Simulation summary

With r2SCAN+rVV10, we obtain for a parallel bilayer of GaSe-type AlS on PtS2 sliding from AbC AbbA to AbC BccB stacking (sites labeled bottom to top, uppercase for anions and lowercase for cations, strained to the same lattice parameter) (remark: not checked against measurements) a sliding barrier (out of AbC BccB stacking) of 14.47 meV per unit cell, a sliding barrier per area (out of AbC BccB stacking) of 1.332 meV/Å², a sliding barrier (out of AbC AbbA stacking) of 14.12 meV per unit cell and a peak interlayer shear stress (out of AbC BccB stacking) of 316 MPa.